The recoil ejection of Cl from the surface of Cl-modified (100) Si (2×1 reconstruction, starting termination of one H per dimer atom, 6.8 Cl-for-H substitutions per nm²) (kick along the outward normal to the Cl atom, which has 1 Cl-Si bond to the surface and is outermost, 1.18 nm² cell at 0 K) was studied in r2SCAN, where its bond length d_Cl–Si to the substrate before the impulse equals 2.06 Å and its pre-recoil Bader charge QB of the Cl that receives the kick equals -0.73 e. Within rev-vdW-DF2, CHCHC adsorbed on the Ru(0001) surface is found to have a d_min(C–Ru), adsorbate C to surface Ru of 1.99 Å, a C–C bond distance in the adsorbate of 1.44 Å and a max. C-H bond length (adsorbate) of 1.11 Å. Within a mean-field microkinetic model on RPBE//rev-vdW-DF2 (worse than guessing on published processes), the Mo₃Si film grown by thermal ALD from sequential MoOCl₄ and Si₃H₈ exposures, in that order, on Si-terminated Mo₃Si(110) (doses: 10 Pa for 2 s then 100 Pa for 10 s, with 5 s purges) (remark: this model missed its lab check; some by-products' volatility is assumed; saturation is unsure, as dense layers rebuild the surface; etching; that may be false, as this functional puts deposition too far uphill; the amount may depend on the film's assumed reach; the cycles swing, perhaps falsely, and their mean is taken; etching may be this functional's error) is found to have a net Mo atom uptake per ALD cycle at 200 °C of -4.3 atoms/nm² and a net Si atom uptake per ALD cycle at 200 °C of 0.78 atoms/nm². Within ωB97M-V//ωB97X-D3(BJ), gaseous Zr(OH)⁻ (anion of: hydroxozirconium) is found to have a spin multiplicity of the ground state of 3. the Σ3(441)/(225)[1-10] asymmetric tilt GB in bcc Mo was studied in LAK + Landauer transport (remark: the same calculation in r2SCAN missed its lab check), where its area-normalized resistance equals 0.932 fΩ m², its average probability that an electron coming from the (441) grain is reflected equals 50.9 %, its average probability that an electron coming from the (225) grain is reflected equals 52.5 % and its Landauer G/A equals 0.5546 ×10¹⁵ S/m². Within HSE06 on r2SCAN geometries, an O atom (bonded to 1 In, 1 Ga and 1 Zn; 3.52 Å from the defect) at an O vacancy holding two H (charge 0; as two H on metals; the missing O was bonded to 2 In, 1 Ga and 1 Zn; nearest metals Ga at 1.8 Å, In at 2.2 Å, In at 2.3 Å, Zn at 2.3 Å and In at 3.6 Å) in a-InGaZnO₄ obtained at a quenching rate of 270 K ps⁻¹ (remark: such values missed their lab check; a learned potential made the glass) is found to have a ¹⁷O quadrupole coupling constant (C_Q) of -5.70 MHz. The V_Si–V_O complex in zircon-type HfSiO₄ (charge -3, spin 1/2, about Cs symmetry, nucleus: O with 1 Si at 1.62 Å and 2 Hf at 2.14 to 2.24 Å, 2.14 Å from the atom with the most spin) was studied in HSE06, where its ¹⁷O principal hyperfine coupling constant (smallest in magnitude) equals -35.4 MHz, its ¹⁷O principal hyperfine coupling constant (middle by magnitude) equals -35.9 MHz, its largest-magnitude principal value of the ¹⁷O hyperfine tensor equals -40.4 MHz and its core correction A1c to the ¹⁷O Fermi-contact hyperfine coupling equals 0.29 MHz. Within r2SCAN+rVV10 with PBEsol's Born charges and ε∞, anatase TiO₂ co-doped with 1 N and 1 F on O sites per 8 formula units (lowest arrangement found, stress-free, space group Cmm2, the ideal anatase cell's axes a ≤ b, single domain at 0 K and fixed strain) (remark: this method missed its lab check) is found to have a Tr(ε_static)/3 of 46.5, a static κ along the a axis of 52.6, a static dielectric constant along b of 60.6 and a static permittivity εc of 26.2.